{"compound": "C22H32S4", "space_group": "P-1", "method": "r2SCAN+D3(BJ)", "mean electron effective mass [electron masses]": 2.50}